(111) face of bare nickel, ordered monolayer of the phosphonic acid C7H9O3P (R-PO(OH)2 → RPO3H* + ½ H2, R = benzyl), grafting density 3.85 molecules/nm², 2 per simulation cell by rev-vdW-DF2 (remark: not checked against measurements; uncertain by about 0.2 μB) → coating-induced spin moment change of the ferromagnetic slab 0.2 μB per molecule